Simulation summary

According to SevenNet-0 (machine-learned potential), honeycomb Na2IrO3 (-1.5% (001) biaxial strain) has an E_strain of 2.953 meV atom⁻¹ and an avg. in-plane stress (+ = tension) of -2.670 GPa. According to GGA-PBEsol, BaTe3 (space group P-42_1m) (uniaxial strain ε = +1.2% along [100]) has an E_strain of 0.422 meV atom⁻¹ and a σ_uniaxial (tensile > 0) of 0.339 GPa. According to PET-OMAD-S (machine-learned potential), ScGa3Al2N6 (space group Cm) (uniaxial strain ε = +0.75% along [100]) has an E_strain of 0.436 meV atom⁻¹ and a σ_uniaxial (tensile > 0) of 1.615 GPa. At the GGA-PBEsol level, Ge2STe (space group Cm) (+2% biaxial strain in the (001) plane, other dimensions held) shows an E_strain of 5.067 meV atom⁻¹ and an avg. in-plane stress (+ = tension) of 1.897 GPa. According to PBE+D3(BJ), In3Ga3S2Se4 (space group Cm) (-2.25% biaxial strain in the (001) plane) has an E_strain of 5.740 meV atom⁻¹ and an avg. in-plane stress (+ = tension) of -1.607 GPa. At the GGA-PBEsol level, InGaN2 (space group P3m1) (uniaxial strain ε = -1% along [0001]) shows an E_strain of 1.195 meV atom⁻¹ and a σ_uniaxial (tensile > 0) of -2.510 GPa. At the PET-MAD-S 1.6+D3(BJ) (machine-learned potential) level, anatase TiO2 (-1% (001) biaxial strain) shows an E_strain of 2.061 meV atom⁻¹ and an avg. in-plane stress (+ = tension) of -2.924 GPa. At the PBE+D3(BJ) level, Ag3CuI4 (space group P-43m) (+1.6% (110) biaxial strain) (remark: doubtful: it includes the strain energy of another functional's geometry) shows an E_strain of 7.312 meV atom⁻¹. At the rigid-ion Morse (force field) level, Sr2ZrTiO6 (space group Fm-3m) (-1% (111) biaxial strain) shows an E_strain of 2.736 meV atom⁻¹ and an avg. in-plane stress (+ = tension) of -3.371 GPa. At the PET-MAD-S 1.6 (machine-learned potential) level, Ca2AsCl (space group P3m1) (-1.5% biaxial strain in the (0001) plane) shows an E_strain of 2.982 meV atom⁻¹ and an avg. in-plane stress (+ = tension) of -1.090 GPa. According to r²SCAN, Chevrel phase Mo6InS8 (-0.75% (0001) biaxial strain) has an E_strain of 0.653 meV atom⁻¹ and an avg. in-plane stress (+ = tension) of -0.743 GPa. At the r2SCANh level, wurtzite CuCl (uniaxial strain ε = -0.8% along [1-100]) (remark: doubtful: it includes the strain energy of another functional's geometry) shows an E_strain of -0.157 meV atom⁻¹. According to r2SCAN+rVV10, h-BN (+1% (0001) biaxial strain) has an E_strain of 5.681 meV atom⁻¹ and an avg. in-plane stress (+ = tension) of 10.77 GPa. According to SevenNet-0 (machine-learned potential), In4O4SeS (space group P-6m2) (+1% (0001) biaxial strain) has an E_strain of 1.595 meV atom⁻¹ and an avg. in-plane stress (+ = tension) of 1.595 GPa. According to PET-OMAD-S (machine-learned potential), CdSn2O3 (space group C2/m) (uniaxial strain ε = -2.4% along [010]) has an E_strain of 4.497 meV atom⁻¹ and a σ_uniaxial (tensile > 0) of -3.436 GPa. According to PET-OMat-S (machine-learned potential), W2MoSi6 (space group C222) (-3.6% biaxial strain in the (010) plane) has an E_strain of 54.28 meV atom⁻¹ and an avg. in-plane stress (+ = tension) of -18.70 GPa. According to GFN1-xTB (tight binding), InGa3O6 (space group Cm) (-0.8% (100) biaxial strain) has an E_strain of 0.627 meV atom⁻¹ and an avg. in-plane stress (+ = tension) of -1.003 GPa. According to r²SCAN, Mo3AlC2 MAX phase (-2.4% (0001) biaxial strain) (remark: doubtful) has an E_strain of 16.55 meV atom⁻¹. At the MACE-MPA-0 (machine-learned potential) level, Y2GeSiO7 (space group Cm) (uniaxial strain ε = -0.75% along [001]) shows an E_strain of 0.256 meV atom⁻¹ and a σ_uniaxial (tensile > 0) of -0.778 GPa. At the LDA level, La2AuCoSb4 (space group P-4m2) (+1.5% (001) biaxial strain, out-of-plane dimension fixed) (remark: doubtful) shows an E_strain of 5.995 meV atom⁻¹. According to GGA-PBE, HCdOCl (space group P6_3mc) (uniaxial strain ε = -1.2% along [11-20]) has an E_strain of 0.465 meV atom⁻¹ and a σ_uniaxial (tensile > 0) of -0.717 GPa. According to rev-vdW-DF2, Ge2Al2Te5 (space group P-3m1) (+2.4% (0001) biaxial strain, out-of-plane dimension fixed) has an E_strain of 10.08 meV atom⁻¹ and an avg. in-plane stress (+ = tension) of 2.346 GPa. At the SevenNet-l3i5 (machine-learned potential) level, Ag3AsS3 (space group R3c) (uniaxial strain ε = +3% along [0001]) (remark: doubtful: it relaxed to a cell whose proportions differ from the given one's by over 8%) shows an E_strain of 0.337 meV atom⁻¹ and a σ_uniaxial (tensile > 0) of 0.170 GPa. At the LDA level, SnGeO4 (space group Cmmm) (+2% (001) biaxial strain, out-of-plane dimension fixed) shows an E_strain of 11.24 meV atom⁻¹ and an avg. in-plane stress (+ = tension) of 8.084 GPa. At the PBE+D3(BJ) level, ZrSnSe4 (space group P-3m1) (+2% (0001) biaxial strain, out-of-plane dimension fixed) shows an E_strain of 7.636 meV atom⁻¹ and an avg. in-plane stress (+ = tension) of 2.527 GPa. According to PET-OMAD-S (machine-learned potential), CoNiGeSi (space group Pmc21) (+3.6% shear strain between [001] and [100]) has an E_strain of 6.670 meV atom⁻¹ and a σ_shear of 4.824 GPa. At the EAM (force field) level, TiCuAl2 (space group Imm2) (uniaxial strain ε = +4.5% along [010]) (remark: doubtful: it relaxed to a cell whose proportions differ from the given one's by over 8%) shows an E_strain of 11.32 meV atom⁻¹ and a σ_uniaxial (tensile > 0) of 4.943 GPa. At the SevenNet-0 (machine-learned potential) level, HfNiGe2 (space group Pmn21) (+2.4% uniaxial strain along [001], other dimensions held) shows an E_strain of 3.960 meV atom⁻¹ and a σ_uniaxial (tensile > 0) of 3.172 GPa. According to GGA-PBE, a 2D slab of ZrTe2 (in-plane εxx = εyy = +1.5%) (remark: doubtful) has an E_strain of 2.337 meV atom⁻¹. According to PET-OMat-S (machine-learned potential), Rb2SnF6 (space group P-3) (+1.8% shear deformation between [0001] and [1-100]) has an E_strain of 0.134 meV atom⁻¹ and a σ_shear of 0.138 GPa. According to Tersoff (force field), 19H-SiC (space group P3m1) (+1% biaxial strain in the (10-10) plane, other dimensions held) has an E_strain of 3.680 meV atom⁻¹ and an avg. in-plane stress (+ = tension) of 5.721 GPa. According to GGA-PBE, HfMoSi2C4 (space group P3m1) (-1% biaxial strain in the (0001) plane) has an E_strain of 3.009 meV atom⁻¹ and an avg. in-plane stress (+ = tension) of -3.861 GPa.